WC gives chalcopyrite CdSiSb₂ a calculated lowest direct bandgap of 0.222 eV.

r2SCAN predicts that montroydite (HgO) in Pnma (+2% biaxial strain in the (001) plane, other dimensions held) has a calculated lowest direct bandgap of 1.923 eV.

SCAN+rVV10 gives CdBe4S2Se3 in Imm2 (+1.5% uniaxial strain along [010]) a calculated lowest direct bandgap of 2.634 eV.

MS1 predicts that LaHBrI in R3m (at 1.5 GPa) has a calculated lowest direct bandgap of 3.812 eV.